Mg$_2$Pd$_3$Sn$_2$(11$\bar{2}$0) surface (#160), 6.7 Å film by PBEsol => electronic DOS in a window of about ±0.2 eV centered on the Fermi energy 0.471 states/eV per atom
CrRu2Sn (R-3m) by WC => largest on-site spin moment 2.304 μB
Al2GeSiO7 (Cc), neutral Ge-on-Si antisite, 44-atom cell, from the pure elements by r²SCAN (remark: doubtful: the cell isn't fully relaxed) => energy of formation 3.7 eV
TiW$_2$Mn(100) surface (#129), 4.3 Å film by MACE-MPA-0 (machine-learned potential) => specific surface energy 2.5 J m-2
AlTiSiN(10$\bar{1}$0) surface (#186), 12.3 Å film by HSE06 (remark: doubtful: a label or description may not fit the structure that was computed) => calculated band gap E$_g$ 0.0 eV
TiNb$_2$Sb (#131), neutral point defect Ti$_{Nb}$, 32-atom cell by r²SCAN => average outward displacement of the defect's nearest neighbors -0.001 Å, largest atomic shift in the host crystal 0.024 Å
Sc2Se3, Pb substituting for Sc in a sheet, 1 in 14 by r2SCAN+rVV10 => calculated max. energy gap near E$_F$ 1.151 eV, calculated energy separation between the highest filled and lowest empty states 0.334 eV
TlMnAlF$_6$ (#149), neutral point defect Al$_{i}$, 27-atom cell by HSE06 => largest atomic shift in the host crystal 1.711 Å
Sc$_2$Zn (#62) by HSE06 => electronic DOS in a window of about ±0.4 eV centered on the Fermi energy 0.401 states/eV per atom
CsVSe$_2$(100) surface (#15), 10.5 Å film by r²SCAN => calculated band gap E$_g$ 0.0 eV
In$_4$GeS$_3$ (#59) by optPBE-vdW (remark: doubtful: it includes the strain energy of another functional's geometry) => ΔE$_f$ -0.4 eV/atom
CuGa$_5$O$_8$ (#216), point defect N$_{O}$ (next to 4 Ga), 1 in 16 by r²SCAN => electronic DOS in a window of about ±0.4 eV centered on the Fermi energy 0.161 states/eV per atom, spin polarization near the Fermi level -89.14 %, total magnetization of the cell 1 μB, largest on-site spin moment 0.420 μB
FeCr2S4 (C2/m), (010) surface, 7.8 Å film by PBEsol (remark: doubtful) => magnetization M 0.2 μB/atom
Pb$_3$S$_2$Se(010) surface (#11), 6.0 Å film by PBEsol => EA 3.0 eV
Ni$_5$GaSe$_2$, nanosheet by r²SCAN => workfunction 4.9 eV
SnGe$_4$Se$_4$Te(11$\bar{2}$0) surface (#160), 6.0 Å film by HISS => calculated band gap E$_g$ 1.2 eV
Mg$_2$Pd$_5$Al(100) surface (#55), 13.5 Å film by PBEsol => workfunction 4.2 eV
NbWMo$_4$(100) surface (#35), 7.9 Å film by HSE06 => electronic DOS in a window of about ±0.2 eV centered on the Fermi energy 0.665 states/eV per atom
NbSn$_2$Se$_2$S$_4$ (#12) by rVV10 => ΔE$_f$ -0.6 eV/atom
Ca$_2$RhIr$_3$Sn$_4$ (#21), point defect Pb$_{Sn}$ (site 2 of 3), 1 in 12 by HSE12s => electronic DOS in a window of about ±0.4 eV centered on the Fermi energy 0.397 states/eV per atom
Ca$_2$Zn$_2$In (#127), point defect Mg$_{In}$, 1 in 6 by HSE06 => substitutional energy 0.6 eV
Al$_5$PAsSb$_3$ (#160) by LDA (remark: doubtful: it includes the strain energy of another functional's geometry) => ΔE$_f$ -0.3 eV/atom
Sb$_2$Se$_3$ (#164) by HSE06+D3 => calculated band gap E$_g$ 0.6 eV [measured: Sb2Se3 (orthorhombic, Pnma): band gap 1.2 eV]
Hf$_2$ZrS$_4$Se$_2$ (#5), nanosheet, 3 layers by MGGAC => valence band maximum below the vacuum level 6.8 eV